Calculated properties

With HSE06+D3, we obtain for HfSn3S6Se2 (P3m1) (+1.5% biaxial strain in the (10-10) plane) a calculated direct gap Eg,dir of 1.738 eV, an energy relative to the unstrained structure of 2.564 meV atom⁻¹ and an average of the two in-plane principal stresses (tension taken as positive) of 1.040 GPa.